When a surface Ru atom (bonded to 9 Ru, and to 2 C of the adsorbate; 0.2 Å above the adsorbate-free surface's top heavy atom) beside the adsorbed product of the step Ru(dmbd)(CO)3 → Ru(dmbd)(CO)2* + CO* (dmbd = 2,3-dimethylbutadiene) on uncovered (0001) face of ruthenium (surface coverage 0.99 nm⁻²) is calculated with PBEsol ΔSCF on r2SCAN+rVV10 geometries (remark: its lab check passed, but had no case like this; the product may have lower forms), the Ru 3d5/2 BE (vs. EF, one-point calibration to experiment) is 279.76 eV and the Ru 3d5/2 CLS relative to the substrate component is -0.24 eV.
We ran r2SCAN ΔSCF on r2SCAN+rVV10 geometries on a surface Ru atom (bonded to 6 Al and 4 Ru, and to Sn of the adsorbate; level with the adsorbate-free surface's top heavy atom) beside intact adsorbed SnCl4 on bare RuAl(110) (coverage 1.00 per nm²) (remark: its lab check passed, but had no case like this; partly dissociated, with a bond stretched by over 18%; its calibration, in a metal, may not carry over; at best metastable, as a reacted form is lower) and found that its Ru 3d5/2 BE (vs. EF, one-point calibration to experiment) is 278.75 eV.